a single Co adatom on Cu(111) under 1.5% of biaxial tension was studied in RPBE (remark: not checked against measurements), where its hopping diffusion barrier E_hop along the lowest-barrier direction equals 0.047 eV.
gaseous AsOI2 (name: diiodooxoarsenic) was studied in CCSD(T)//ωB97X-D3(BJ) (remark: not checked against measurements; probably a little low, as the bonds to iodine come out too short), where its vertical electron affinity equals 3.50 eV and its vertical detachment energy (VDE) of the anion equals 4.22 eV.
Within DFT-r2SCAN, polar orthorhombic (Pca21) ZrO2 with Gd on 6.25% of the cation sites and compensating vacancies on 1.56% of the O sites ((001) film at 0% biaxial strain, one quasi-random Zr30Gd2O63 cell, uniform polarization reversal with the polar and spacer layers swapping roles) (remark: not checked against measurements) is found to have a polarization reversal barrier of 22.8 meV per formula unit, a relative energy of the reversed state (initial state = 0, dopants not redistributed) of 5.2 meV per formula unit and a spontaneous polarisation along c, taken as half the switched charge of 45.4 μC/cm2.
hexagonal Zr5AgSb3 [P63/mcm] (r2SCAN structure) was studied in r2SCAN+SOC, where its (ρ₀λ)_a, constant mean free path equals 40.9 ×10⁻¹⁶ Ω m², its c-axis ρ₀λ figure of merit in the constant-mean-free-path approximation equals 15.4 ×10⁻¹⁶ Ω m² and its ρ_0λ from the directionally averaged conductivity in the constant-mean-free-path approximation equals 26.4 ×10⁻¹⁶ Ω m².
Within r2SCAN+rVV10, the ligand transfer O* + SOCl2 → O-SOCl* + Cl*, which hands Cl to a top Y atom (originally bonded to 5 O) on bare bixbyite Y2O3(111) (1.94 nm² cell) is found to have a Bader charge on the reacting Y atom in the transition state of 2.20 e, a Bader charge on the reacting O atom in the transition state of -1.29 e, a Bader charge on the reacting S atom in the transition state of 1.81 e and a Bader charge on the reacting Cl atom in the transition state of -0.53 e.
Within B2GP-PLYP-D3(BJ)//ωB97X-D3(BJ), gas-phase dissociative attachment (e + MgF(NH2) → NH2⁻ + MgF) (remark: not checked against measurements) is found to have a thermodynamic threshold (T = 0 K) of 2.83 eV.
Within rev-vdW-DF2, the H-transfer step from adsorbed CH2COH to the Ni(111) surface, CH2COH* → CHCOH* + H* (remark: not checked against measurements) is found to have a ΔE_r (each adsorbed species calculated separately) of -0.63 eV.
Pca2₁ Hf0.5Zr0.5O2 with 3.12% Si on the cation sites (stress-free, one quasi-random Zr16Hf15SiO64 cell, uniform polarization reversal through the tetragonal structure) was studied in DFT-r2SCAN (remark: the same calculation in r2SCAN+rVV10 missed its lab check; real films switch at far lower fields), where its E_c (intrinsic, max. path slope, forward) equals 8.9 MV/cm and its intrinsic coercive field from max. dE/dP along the path, backward switching equals 7.9 MV/cm.
Within DFT-r2SCAN, a Ga atom (bonded to 4 O; 3.08 Å from the defect) at interstitial H (charge -1; as a hydroxyl; nearest metals Zn at 2.5 Å, Ga at 2.8 Å, In at 2.9 Å, Zn at 3.0 Å and Ga at 3.1 Å) in a-InGaZnO4 model prepared by cooling at 270 K/ps (remark: not checked against measurements; a learned potential made the glass; metals trap two of the electrons, and in HSE06 such forms are almost never as stable as charge +1; includes a lasting rearrangement of the glass; without the cell's charged background, about 0.2 eV higher per unit of positive charge; with the core hole its sign may differ) is found to have a Ga 1s XPS binding energy shift (initial-state approximation) referenced to the mean of all Ga sites in the defect-free film of -0.10 eV and a Ga 1s BE shift (initial state only, same atom, defective minus pristine) of -0.14 eV.
The etch step *IrCl3 + *Cl → IrCl4(g) (the Ir is an adatom, and takes Cl from the terrace) on Ir(111) with 5.9 Cl per nm² on its terrace (1.02 nm² cell) was studied in RPBE//r2SCAN+rVV10 (remark: not checked against measurements; the open-shell product is less sure), where its overall barrier including desorption (largest rise from any state to a later one) equals 1.87 eV.
the gas-phase reaction P(NEt2)3 → P(NEt2)2 + NEt2 was studied in ωB97M-V//PBE0-D3(BJ) (remark: not checked against measurements), where its ΔH_diss(298 K) of the bond equals 281.4 kJ mol⁻¹, its G(products) − G(reactants) at 298 K and 1 bar equals 214 kJ mol⁻¹, its G(products) − G(reactants) at 500 K and 1 bar equals 168 kJ mol⁻¹ and its G(products) − G(reactants) at 700 K and 1 bar equals 123 kJ mol⁻¹.
C on Si's site next to Ga on Si's site in α-quartz SiO2 [P3221] (charge -1, atom: C with 4 O at 1.33 to 1.43 Å, part of the defect) was studied in DFT-r2SCAN, where its net Bader charge on C in the ground state equals 2.30 e.